Calculated properties

formula	space group	case	functional	remark	result
Eu$_2$BiS$_4$	Pnma	(100) surface, outermost layer Eu, subsurface S and, on the other side, outermost layer S, subsurface Eu	r2SCAN	-	mean surface energy γ 0.77 J m-2; tensile surface stress averaged over both faces and all in-plane directions -0.5 N/m
CrB-type YGe	-	(110) surface, outermost layer Y, subsurface Ge	r2SCAN	-	direction-averaged surface stress (tensile positive) 1.0 N/m
chalcopyrite ZnSnP$_2$	I-42d	interstitial phosphorus	r2SCAN with HSE06 band edges	-	(+1/0) donor level above the valence band 0.66 eV; (+1/0) donor level below the conduction band 1.01 eV; (0/−1) acceptor level above the valence band 1.19 eV; (0/−1) acceptor level below the conduction band 0.49 eV
La$_2$Y$_3$Pd$_2$	C2/m	(001) surface, outermost layer half a plane of Y, subsurface La	r2SCAN	-	outward shift δz of outer Y atoms with respect to mid-slab -0.26 Å
Sc$_2$SbS	Pnma	neutral vacant sulfur site, S-rich	r2SCAN	-	defect formation energy without geometry optimisation 4.94 eV; change in net magnetisation 0.0 μ_B
MnRhBi3	Cmmm	(130) surface, ending in Bi over Mn, Bi and Rh and, on the other side, ending in Bi over Bi and Rh	r2SCAN+rVV10	-	mean surface energy γ 0.55 J m-2; tensile surface stress averaged over both faces and all in-plane directions 0.3 N/m
AgGaTeS	Cc	-	r2SCAN+rVV10	-	ΔE$_f$ -0.43 eV/atom
baddeleyite-type HfO$_2$	-	sulfur–silicon defect pair (S$_{O}$–Si$_{Hf}$)	r2SCAN	some electrons of S_O–Si_Hf(-2) may be the host's own; some electrons of Si_Hf(-2) may be the host's own; a level of S_O–Si_Hf may be missing	binding energy of the complex (S$_{O}^{0}$ + Si$_{Hf}^{-2}$ ⇌ (S$_{O}$–Si$_{Hf}$)$^{-2}$, positive = bound) 1.05 eV